DFT results

[DFT (LDA)] YScGaAl3N6 (space group C2, no. 5) (remark: doubtful): effective mass of electrons = 0.44 m0
[LAK] Hf2SnS3Se3 (space group Cm, no. 8), nanosheet, 2 layers: effective mass of electrons = 0.38 m0
[DFT-PBE] ordered Cd0.375Mg0.375Zn0.25S0.625Se0.375 (space group Cm, no. 8): effective mass of electrons = 0.17 m0
[DFT-PBE] ordered W0.5Mo0.5O3 (space group Pmc21, no. 26): effective mass of electrons = 0.86 m0
[SCAN] ordered Sc2Al0.5Ga0.5YN4 (space group Fmmm, no. 69) (remark: doubtful): effective mass of electrons = 0.34 m0
[DFT-PBEsol] Ge4SnSiN8 (space group R3m): effective mass of electrons = 0.42 m0
[DFT (LDA)] HfSSe (space group P3m1, no. 156), nanosheet, 3 layers: effective mass of electrons = 0.36 m0
[AM05] Ga4AlP5 (space group R3m): effective mass of electrons = 0.35 m0
[DFT-PBEsol] ordered NaGaSi0.5Ge1.5O6 (space group P1, no. 1): effective mass of electrons = 0.35 m0
[DFT-PBE] AgCrP2Se6 (space group C2, no. 5), nanosheet, 2 layers: effective mass of electrons = 0.60 m0
[GLLB-SC] ordered Sn0.25Ge0.75I2 (space group R-3m, no. 166): effective mass of electrons = 0.36 m0
[PW91] ScAlO3 (space group R3c) (remark: doubtful): effective mass of electrons = 2.66 m0
[DFT (r2SCAN)] ordered Sn0.1Ge0.2Si0.7 (space group P1, no. 1): effective mass of electrons = 0.26 m0
[PBE+D3(BJ)] MoSSe (space group Pm), sheet, 2 layers (remark: doubtful): effective mass of electrons = 0.68 m0
[revPBE+U] Mg4ZnO5 (space group C2/m): effective mass of electrons = 0.34 m0
[DFT (LDA)] Sn2Pt2Se5S3, sheet: effective mass of electrons = 0.64 m0
[r2SCAN+D3(BJ)] ordered BiSbSe1.5Te1.5 (space group Pm, no. 6) (remark: doubtful: the gap is so narrow that the bands may be inverted): effective mass of electrons = 0.21 m0
[DFT (r2SCAN)] Fe2TaVO8 (space group Amm2, no. 38): effective mass of electrons = 1.79 m0
[SCAN] NaSbSeTe (space group R3m): effective mass of electrons = 0.16 m0
[LDA+SOC] In2TeSe (space group P63mc), sheet, 1 layer: effective mass of electrons = 0.17 m0
[DFT-PBEsol] Cd6Se3Te2S (space group Cm, no. 8): effective mass of electrons = 0.05 m0
[DFT-PBE] ordered BiBr1.5I1.5 (space group Cm, no. 8): effective mass of electrons = 0.46 m0
[revPBE] K10Au2AsP3 (space group P3m1): effective mass of electrons = 0.29 m0
[DFT-PBEsol] Cs4Pb4Br11Cl (space group Pm): effective mass of electrons = 0.67 m0
[DFT-PBEsol] CaCdF4 (space group C2/m, no. 12): effective mass of electrons = 0.53 m0
[DFT-PBEsol] TiSiCO6 (space group P2): effective mass of electrons = 2.46 m0
[DFT-PBE] In3AlGa2P5As (space group P1, no. 1): effective mass of electrons = 0.08 m0
[PBE+D3(BJ)] 2H-WSSe: effective mass of electrons = 0.47 m0
[GLLB-SC] SnPbGe2Se3S (space group Cm, no. 8): effective mass of electrons = 0.36 m0
[DFT-PBE] LaY5Nb2O14 (space group C2/m, no. 12) (remark: doubtful): effective mass of electrons = 1.89 m0
[PBE+D3(BJ)] MoSeTe (space group P63mc): effective mass of electrons = 0.49 m0
[PBE+D3(BJ)] ordered Sb2Se1.5Te1.5 (space group Pm, no. 6), nanosheet, 1 layer: effective mass of electrons = 0.11 m0